We ran transition-state theory on rev-vdW-DF2//r²SCAN+rVV10 on the reaction [C4H9O3P]H* + Ru(EtCp)2 → [C4H9O3P]Ru(EtCp)* + EtCpH (Ru(EtCp)2 = bis(ethylcyclopentadienyl)ruthenium) at a full inhibitor layer of butylphosphonic acid (bound by BuPO3H2 + OH* → PC4H10O3* + H2O; 3.3 per nm²), less one molecule per cell, on OH-terminated amorphous HfO$_2$ (6.7 OH nm⁻²) (in-plane cell area 1.19 nm², pressure of the gas 10 Pa) (remark: not checked against measurements; from a constrained structure, not a true saddle; one patch of a glass that a learned potential made; with estimated vibrations) and found that its log10 of the rate constant of the reaction from the adsorbed state in s⁻¹ (250 °C) is -15.5.